First-principles data

Mg4GeS6 (Cc) / hybrid DFT (HSE06) / cell volume per atom 22.2 Å3/atom